Q: What does HSE06 with spin–orbit coupling give for In0.75Al0.1875Ga0.0625As0.9375Sb0.0625/Ga0.5Al0.5Sb, coherently strained to (001)-oriented GaSb?
A: The conduction band lineup (Ga0.5Al0.5Sb measured from In0.75Al0.1875Ga0.0625As0.9375Sb0.0625) is 1.10 eV, the valence band lineup (In0.75Al0.1875Ga0.0625As0.9375Sb0.0625 measured from Ga0.5Al0.5Sb) is -0.362 eV, the computed E_g(In0.75Al0.1875Ga0.0625As0.9375Sb0.0625) is 0.441 eV and the computed E_g(Ga0.5Al0.5Sb) is 1.18 eV.

Q: What does r2SCAN+rVV10 with HSE06 band edges give for YScO3 (001) deposited on MgAl2O4 (110)?
A: The valence band lineup (YScO3 measured from MgAl2O4) is 0.527 eV and the conduction band lineup (YScO3 measured from MgAl2O4) is -0.440 eV.

Q: What does r2SCAN+rVV10 give for I41/amd MoB(001) on Fm-3m TiC(100)?
A: The ideal work of separation (W_sep) is 4.65 J m⁻², the shortest film–substrate distance is 2.10 Å and the contact potential across the interface is 0.196 eV.

Task: estimate the HSE06 with spin–orbit coupling result for In0.9375Al0.0625As0.875Sb0.125/In0.6875Al0.25Ga0.0625As0.6875Sb0.3125, coherently strained to (001)-oriented GaSb.
Answer: conduction band lineup (In0.6875Al0.25Ga0.0625As0.6875Sb0.3125 measured from In0.9375Al0.0625As0.875Sb0.125) 0.364 eV, valence band lineup (In0.9375Al0.0625As0.875Sb0.125 measured from In0.6875Al0.25Ga0.0625As0.6875Sb0.3125) -0.0352 eV, computed E_g(In0.9375Al0.0625As0.875Sb0.125) 0.250 eV and computed E_g(In0.6875Al0.25Ga0.0625As0.6875Sb0.3125) 0.579 eV

Task: estimate the r2SCAN+rVV10 with HSE06 band edges result for ScS (100)/CrSBr (001) (remark: this method failed a lab check: a barrier's change between two metals on one substrate).
Answer: E_c − E_F at the interface 0.277 eV and E_F − E_v at the interface 1.46 eV

Q: What does r2SCAN+rVV10 with HSE06 band edges give for KF (100) deposited on cubic CsPbBr3 (100)?
A: The valence band lineup (KF measured from CsPbBr3) is -3.86 eV and the conduction band lineup (KF measured from CsPbBr3) is 3.51 eV.

Q: What does r2SCAN+rVV10 give for Pt (111) with a TaN (10-10) (P-62m) overlayer, coincidence cell 3?
A: The ideal work of separation (W_sep) is 4.40 J m⁻², the shortest film–substrate distance is 2.30 Å and the contact potential across the interface is -1.23 eV.

Task: estimate the r2SCAN+rVV10 result for Si (100) with a TbNiSb (100) overlayer, coincidence cell 2.
Answer: ideal work of separation (W_sep) 2.29 J m⁻², shortest film–substrate distance 2.20 Å and dipole potential step across the interface -1.15 eV